orthorhombic RaHfSe$_3$ (space group Pnma)
functional: r²SCAN
B$_0$: 35 GPa

A15 Mo$_3$Os, (321)-oriented surface
functional: r²SCAN
surface energy σ: 3.2 J/m2

tetragonal LiPt$_3$ (space group I4/mmm)
functional: r²SCAN
mass per unit volume: 17.11 g/cc
formation energy ΔE$_{cp}$ relative to the most competing phases: 128 meV atom⁻¹
cohesive energy: 5.00 eV/atom
DOS at the Fermi level: 1.08 per eV per atom

cubic ZrRu$_3$C (space group Pm$\bar{3}$m)
functional: r²SCAN
mean specific surface energy of the Wulff polyhedron: 2.71 J/m2
Wulff area fraction of the main facet family: 36 %
flatness of the Wulff polyhedron: 1
elongation ratio of the Wulff shape: 1
sphericity of the equilibrium crystal shape: 0.96
energy of formation for a particle 5 nanometres in size: -0.086 eV/atom

NaLa2Al3Hf2O12 (space group I41/acd), (101) surface
functional: r²SCAN
surface energy σ: 1.6 J/m2

K2PbSnIBrCl4 (space group P-1), (100) surface
functional: r2SCAN+rVV10
surface energy σ: 0.2 J/m2

tetragonal BaLa$_2$CdSe$_5$ (space group I4/mcm), neutral Se vacancy
functional: r2SCAN+rVV10
remark: unsure
vacancy-induced change in total magnetic moment: 0.00 μB

triclinic Ni$_{26}$Bi$_{15}$S$_{16}$ (space group P1)
functional: r2SCAN+rVV10
B$_0$: 72 GPa

CsTa8Si8N20 (space group P-6m2, No. 187)
functional: r2SCAN+rVV10
volume: 13 A^3/atom

Na3ScCl6 (space group R-3)
functional: r2SCAN+rVV10
rigidity modulus: 12 GPa
Young modulus: 32 GPa

chalcopyrite GaAlP$_2$, H in an interstitial position
functional: r2SCAN+rVV10
ΔV on adding one H atom: 8.2 Å³
ΔM$_{tot}$ of the cell on adding one H atom: 0.00 μB

orthorhombic Cs$_2$Ag$_2$TeS (space group Pmma)
functional: HSE06+D3
theoretical direct band gap: 1.91 eV
theoretical E$_{gap}$ with SO coupling: 1.72 eV
mass per unit volume: 6.04 g/cc
formation energy ΔE$_{cp}$ relative to the most competing phases: 27 meV atom⁻¹

cubic K$_6$Mo$_2$O$_9$ (space group Fm$\bar{3}$m)
functional: r²SCAN
formation enthalpy: -2.1 eV/atom

monoclinic Nb$_2$Mo$_3$O$_{14}$ (space group Cm), no spin
functional: r2SCAN+rVV10
volume: 13 A^3/atom

hexagonal CsSc$_2$Zr$_4$N$_7$ (space group P$\bar{6}$m2)
functional: r2SCAN+rVV10
net spin moment: 0.0 μB/atom

triclinic BaLa$_{12}$Sn$_2$MoO$_{24}$ (space group P$\bar{1}$)
functional: r²SCAN
B$_0$: 113 GPa